DFT results

Within DFT-r2SCAN, In3Te2S (space group P-3m1, no. 164) is found to have a density of states within about 0.2 eV of the Fermi level of 0.432 states/eV per atom. MnFe3 (space group P2/m, no. 10) (strained +3.38% in shear between [001] and [010]) was studied in LDA (VWN), where its density of states within about 0.2 eV of the Fermi level equals 1.183 states/eV per atom, its mean Fermi velocity equals 2.563 10⁵ m/s, its spin polarisation near the Fermi level equals 36.84 % and its largest spin moment on one atom equals 2.063 μB.